DFT results

[r²SCAN+rVV10] bare copper(111), inhibitor layer of hexafluoroacetylacetone (enol) (bound by Hhfac → C5HO2F6* + ½ H2), in-plane cell area 1.48 nm², areal density of 0.7 molecules/nm²: average O-Cu bond length to the surface = 2.14 Å, average Bader partial charge of the largest surface-bound fragment of a molecule = -0.96 e, inhibitor-induced change in the dipole moment of the cell, relative to the uninhibited surface, positive if its positive end points away from the surface = 0.17 e Å